First-principles data

1. triclinic Cu3 Na3 P2 S4 Se4 (P1, #1): r2SCAN energy of mixing from Na3Cu3P2S8 and Na3Cu3P2Se8 in the P1 structure 0.341 meV/atom